Calculated properties

We ran hybrid DFT (HSE06) on serrabrancaite (H2MnPO5) (remark: not the ground state) and found that its calculated largest gap near E_F is 3.440 eV, its calculated HOMO-LUMO gap is 3.440 eV and its highest spin moment of any atom is 3.483 μ_B.
We ran HISS+SOC on a sheet of MgPb2I6 (space group C2/m) (2 layers) and found that its E_vac − E_CBM is 4.03 eV.
We ran DFT (PBEsol) on a (100) slab of Ge-III (hydrogen-terminated film, 14.8 Å thick) and found that its ionization potential is 4.87 eV.
When V5Mn6Si (space group Cmmm) is calculated with PET-OMat-S (machine-learned potential), the lowest q = 0 optical phonon frequency ν_opt (minus sign if imaginary) is 168.9 1/cm.
When Bi replacing Sn (BiSn) (5-fold site) in Sr2Rh4ZnSn3 (space group C222) (1 of 9 replaced) is calculated with DFT (r2SCAN), the density of states N(E) averaged over approximately E_F ± 0.4 eV is 0.471 states/eV per atom.
We ran HSE12s on the (10-10) surface of Ti2Al (space group P63/mmc) (3.9 Å film) and found that its calculated band gap is 0.00 eV.
When a neutral Au antisite on the Sb site (AuSb) in Pd2AuSnSb (space group P3m1) (30-atom simulation cell) is calculated with BEEF-vdW, the density of states N(E) averaged over approximately E_F ± 0.4 eV is 0.360 states/eV per atom.
We ran hybrid DFT (HSE06) on Bi substituting for Pb in Pb2CdS2Se (space group I4/mmm) (1 in 10) and found that its density of states N(E) averaged over approximately E_F ± 0.4 eV is 0.162 states/eV per atom.
We ran DFT (PBEsol) on YZr4Ru5 (space group P4/mmm) and found that its V/N is 17.3 A^3/atom.
When Pt replacing Ni (PtNi) in TiNiP (space group Pnma) (1 of 8 replaced) is calculated with hybrid DFT (HSE06), the energy of substitution is 0.38 eV.
We ran DFT (PBEsol) on a neutral P monovacancy (VP) (site 3 of 4) in CdAl4P4Se (space group R3m) (40-atom supercell, referenced to the pure elements) and found that its ΔE_f is 3.99 eV.
When Bi replacing Se (BiSe) in Ba3In2O5Se (space group P4/mmm) (1 of 4 replaced) is calculated with SOGGA (remark: doubtful: differences from other cells or methods may come from unequal k-meshes, smearings or other settings), the highest spin moment of any atom is 0.084 μ_B.
When a (10-10) slab of Rb2AgCoCl6 (space group P-3m1) (17.8 Å thin film) is calculated with TM, the calculated band gap is 1.18 eV.
When a (110) slab of VPt8 (space group I4/mmm) (11.7 Å thin film) is calculated with HSEsol, the vacuum work function is 5.53 eV.
We ran hybrid DFT (HSE06) on Ag2HgSiS3Se (space group Cm) and found that its V/N is 23.4 A^3/atom.
We ran DFT (PBEsol) on a neutral Hg vacancy (site 1 of 3) in Hg5O4Cl2 (space group Ibam) (44-atom cell, from the pure elements) (remark: doubtful) and found that its ΔE_f is 3.04 eV.
We ran MACE-MPA-0 (machine-learned potential) on AlInCu (space group Ima2) and found that its enthalpy of formation is -0.01 eV atom⁻¹.
We ran B3LYP on NaAgO (space group Cmme) and found that its calculated largest gap near E_F is 2.462 eV and its calculated HOMO-LUMO gap is 2.462 eV.
We ran DFT (PBEsol) on CsLiTeBr2Cl4 (space group C2) and found that its V/N is 33.6 A^3/atom.
We ran MACE-MPA-0 (machine-learned potential) on Ti4TaNb3Ru8 (space group R-3m) and found that its polycrystalline shear modulus in the Voigt-Reuss-Hill approximation is 49.89 GPa, its Young's modulus (Voigt–Reuss–Hill average) is 138.5 GPa, its elastic stiffness constant C11 is 277.7 GPa, its elastic stiffness constant C12 is 172.4 GPa, its elastic stiffness constant C13 is 167.6 GPa and its elastic stiffness constant C33 is 281.8 GPa.
When Ag replacing Ni (AgNi) (site 1 of 2) in PtNi2Cu3Al6 (space group P4mm) (1 of 8 replaced) is calculated with HISS, the density of states N(E) averaged over approximately E_F ± 0.4 eV is 0.167 states/eV per atom.
When Ge replacing As (GeAs) (4-fold site) in La2Rh4NiAs3 (space group C222) (1 of 9 replaced) is calculated with DFT (r2SCAN) (remark: doubtful: two programs disagree under PBEsol), the total magnetization of the cell is 2.64 μ_B.
We ran DFT (r2SCAN) on Ca3Ni7B2 (space group C2/m) and found that its density of states N(E) averaged over approximately E_F ± 0.4 eV is 0.380 states/eV per atom.
We ran PBEsol+DMFT on YPtNi (space group P31m) and found that its maximum PM-phase persistent d-shell moment is 0.062 μ_B and its largest instantaneous d-electron local moment is 0.999 μ_B.